DFT results

crystal; symmetry; system; method; remark; mean electron effective mass [m_e]; experimental value
tungsten sulfide (WS3); No. 60; -; TM; -; 0.40; -
C2H6Br5SeTa; No. 36; (100) plane strained biaxially by +1.6%, remaining dimensions unchanged; r2SCAN+rVV10; doubtful; 3.89; -
rubidium calcium hydride (RbCaH3); No. 221; under biaxial strain of +1.6% in the (001) plane; LDA; doubtful; 0.48; -
Sr2Sc2O5; P4/mmm; on the lattice of Sr2Lu2O5; r2SCAN; -; 0.79; -
scandium niobium oxide (ScNbO4); No. 141; -; HSE06; -; 0.96; -
strontium copper oxide (SrCu2O2); No. 141; under biaxial strain of -2% in the (100) plane; PBEsol; -; 0.38; -
Ba2MgBi2; Cmc21; -0.8% uniaxial strain along [010]; PBEsol; -; 0.09; -
NbI5; P-1; -; HSE06+D3(BJ); -; 1.49; -
C12H4Cl4S4; No. 14; external pressure of 4 GPa; r2SCAN+D3(BJ)-ATM; doubtful; 6.02; -
TlH2N; P21/m; +0.5% biaxial strain in the (001) plane; rev-vdW-DF2; -; 0.34; -
manganese zirconium oxide (MnZrO3); No. 161; -; r2SCAN; doubtful; 2.72; -
C8H12N4; No. 2; -; SCAN+rVV10; -; 3.68; -
C6N6O3; No. 4; under biaxial strain of +0.75% in the (001) plane; PBEsol+D3; doubtful: the cell may not be fully relaxed; 2.85; -
KSeO2F; No. 11; -; SOGGA11; doubtful; 1.20; -
Rb3TaSeTe3; R3m; -; PBEsol; -; 0.96; -
MgLi2SiS4; No. 82; under biaxial strain of +1% in the (001) plane; PBEsol; -; 0.50; -
h-WO3; No. 191; -; r2SCAN; -; 0.28; WO3 (P21/c): electron mass = 0.9 m_e (298 K, approximate value)
LiAg2VS3Se; Cm; -; vdW-DF3-opt2; doubtful; 2.38; -
rubidium lithium zinc telluride (RbLiZnTe2); No. 119; in the unit cell of KLiZnTe2; HSE06; -; 0.19; -
cesium strontium antimonide (CsSrSb); No. 194; -; HSE06; -; 0.36; -
C20H8S2; No. 14; external pressure of 4.5 GPa; LDA; -; 2.59; -
C5H12O4; No. 82; -; rVV10; -; 0.84; -
lutetium niobium oxide (Lu3NbO7); No. 63; -; HSE06; doubtful; 2.07; -
BaAl4O7; C2/c; +1.2% uniaxial strain along [001]; PBEsol; -; 0.41; -